Compound, Space group, Case, Functional, "Shortest N–S bond length, q = +1 [angstrom]", "Shortest N–S bond length, q = 0 [angstrom]", "Shortest N–S bond length, q = -1 [angstrom]"
Zn4SeS3, P-43m, "interstitial N (N_i), chemically ordered alloy", r²SCAN, 1.57, 1.66, 1.67